Calculated properties

r2SCAN run on V_O–N pair near the amorphous Al2O3/β-Ga2O3(-201) heterointerface, d_int = 0.7 Å (in a-Al2O3, from interface #2) (remark: one site in one model; a metastable level in HSE06; the glass itself may hold the carrier; the defect moves or rebonds away from this site; includes a wider rearrangement of the stack; the same calculation in HSE06 missed its lab check) finished: transition level above valence band of β-Ga2O3 (+3/+2) = 0.79 eV
r2SCAN run on O vacancy with 2 N in place of 2 O beside it near the interface of amorphous SiO2 on β-Ga2O3(-201), β-Ga2O3, d = 1.0 Å from interface 1 (remark: one site in one model; one charge is only metastable; the defect moves or rebonds away from this site; includes a wider rearrangement of the stack; the same calculation in HSE06 missed its lab check) finished: transition level above valence band of β-Ga2O3 (0/-1) = 4.69 eV, transition level above valence band of β-Ga2O3 (0/-2) = 3.94 eV